formula  space group  system  functional  remark  result
BaB2GeO6  R-3  Ga dopant on a Ge site (GaGe), 1-in-7 replacement  DFT-r2SCAN  -  net spin moment of the cell 1 μB; largest spin moment on one atom 0.065 μB
K2BaCr2O8 (potassium barium chromium oxide)  R-3m  vanadium dopant on a Cr site, 1-in-4 replacement  DFT-PBEsol  -  net spin moment of the cell 0.999 μB; largest spin moment on one atom 0.202 μB
Al3P2As  P-4m2  neutral Al-on-As antisite, 48-atom cell  DFT (LDA)  doubtful  net spin moment of the cell 0.389 μB; largest spin moment on one atom 0.042 μB
CaGa4O7 (calcium gallium oxide)  C2/c  Re dopant on a Ga site (ReGa) (site 2 of 2), 1-in-8 replacement  DFT-PBEsol  -  net spin moment of the cell 2 μB; largest spin moment on one atom 0.935 μB
La3NbO7 (lanthanum niobium oxide)  Cmcm  neutral Nb vacancy (VNb), cell size N_atoms = 44  DFT-PBEsol  doubtful: the moment doesn't fit the electron count, so bands are partly filled on this k-mesh  net spin moment of the cell 4.819 μB; largest spin moment on one atom 0.604 μB
2H-MoSe2  P63/mmc  Ge substituting for Mo, 1 in 8  optB88-vdW  doubtful: the moment doesn't fit the electron count, so bands are partly filled on this k-mesh  net spin moment of the cell 1.059 μB; largest spin moment on one atom 0.212 μB
In3Al2PSb4  R3m  Sn dopant on a Sb site (SnSb) (site 2 of 4), 1-in-16 replacement  vdW-DF2  doubtful: the moment doesn't fit the electron count, so bands are partly filled on this k-mesh  net spin moment of the cell 0.612 μB; largest spin moment on one atom 0.098 μB
KTl2TaSe4 (potassium thallium tantalum selenide)  I-42m  Cd dopant on a Tl site (CdTl), 12.5% Cd substitution  DFT-r2SCAN  doubtful  net spin moment of the cell 0.998 μB; largest spin moment on one atom 0.206 μB
w-BN  -  Fe dopant on a B site (FeB), 1-in-36 replacement  PBEsol+SOC  -  net spin moment of the cell 4.981 μB; largest spin moment on one atom 3.621 μB; largest orbital moment on one atom, in size 0.026 μB
Ti2BrI5  Amm2  Te dopant on an I site (TeI) (site 3 of 3), 1-in-20 replacement  DFT (LDA)  doubtful: differences from other cells or methods may come from unequal k-meshes, smearings or other settings  net spin moment of the cell 2.998 μB; largest spin moment on one atom 0.618 μB
Li3CeSb2 (lithium cerium antimonide)  P-3m1  Mg dopant on a Li site (MgLi) (7-fold site), 1-in-27 replacement  DFT-PBEsol  doubtful: the moment doesn't fit the electron count, so bands are partly filled on this k-mesh  net spin moment of the cell 8.495 μB; largest spin moment on one atom 0.901 μB
Ga2Al3N2P3  P1  neutral P vacancy (VP) (site 1 of 3), cell size N_atoms = 30  DFT-r2SCAN  -  net spin moment of the cell 1 μB; largest spin moment on one atom 0.126 μB
wurtzite-derived BeSiN2  -  Nb dopant on a Si site (NbSi), 1-in-8 replacement  DFT-PBEsol  -  net spin moment of the cell 1 μB
K2IrF6 (potassium iridium fluoride)  P-3m1  Sr dopant on a K site (SrK), 1-in-6 replacement  DFT (LDA)  -  net spin moment of the cell 2 μB; largest spin moment on one atom 0.448 μB
Hf2PdNi9  P4/mmm  neutral Pd vacancy, 48-atom cell  r²SCAN+rVV10  doubtful  net spin moment of the cell 9.745 μB
intermetallic Mg2Pt9Ni  P4/mmm  Zn dopant on a Mg site (ZnMg), 1-in-8 replacement  DFT-r2SCAN  doubtful  net spin moment of the cell 5.062 μB
MnSb2S4  P-1  Br dopant on a S site (BrS) (site 2 of 4), 1-in-16 replacement  rVV10  not the ground state; doubtful: the moment doesn't fit the electron count, so bands are partly filled on this k-mesh  net spin moment of the cell 19.55 μB; largest spin moment on one atom 4.260 μB
SrAl4O7  C2/c  Hg substituting for Al (site 1 of 2), 1 in 16  r²SCAN+D4  -  net spin moment of the cell 1 μB; largest spin moment on one atom 0.186 μB
Ga3Al4BN8  Cm  neutral Al vacancy (site 3 of 3), 32-atom cell  TASK  doubtful: the cell, or its vacuum, may be too small for this result  net spin moment of the cell 1 μB; largest spin moment on one atom 0.376 μB
SnSb2Te4  R-3m  Co dopant on a Sn site (CoSn), 1-in-4 replacement  DFT (LDA)  doubtful: the moment doesn't fit the electron count, so bands are partly filled on this k-mesh  net spin moment of the cell 2.678 μB; largest spin moment on one atom 1.760 μB
InNbO4 (indium niobium oxide)  P2/c  Ru dopant on an In site (RuIn), 1-in-4 replacement  PBEsol+SOC  -  net spin moment of the cell 0.971 μB; largest spin moment on one atom 0.746 μB; largest orbital moment on one atom, in size 0.235 μB
CsCu3S2 (cesium copper sulfide)  P-3m1  As dopant on a S site (AsS), 1-in-12 replacement  r²SCAN+D3(BJ)  doubtful: the moment doesn't fit the electron count, so bands are partly filled on this k-mesh  net spin moment of the cell 0.556 μB; largest spin moment on one atom 0.081 μB
NaBaAgSnS4  I-4  neutral Sn vacancy (VSn), cell size N_atoms = 32  DFT-PBEsol  -  net spin moment of the cell 3.925 μB; largest spin moment on one atom 0.320 μB
CsCaMnCl6 (cesium calcium manganese chloride)  C2  I dopant on a Cl site (ICl) (site 1 of 3), 1-in-18 replacement  SCAN  -  net spin moment of the cell 12 μB; largest spin moment on one atom 3.908 μB